Simulation summary

Calculations on an O atom (bonded to 2 In, 1 Ga and 1 Zn at 2.02 to 2.27 Å) in amorphous InGaZnO4 (defect-free, quenched sample 7) with DFT-r2SCAN (remark: such values missed their lab check; a learned potential made the glass) yield a quadrupole coupling C_Q of ¹⁷O of 2.83 MHz and a field-gradient asymmetry η of 0.58.